Compound	Symmetry	Case	Method	Remark	Result
ScBi₃Sb₂Te₉	P3m1, no. 156	uniaxial strain ∥ [112̄0]: -0.5%	HSE06+D3	-	computed energy gap 0.66 eV
Ag₃InGa₂Se₆ (silver indium gallium selenide)	I4̄, no. 82	-	PBEsol	doubtful: the gap is so narrow that the bands may be crossed or inverted	computed direct gap Eg,dir 0.105 eV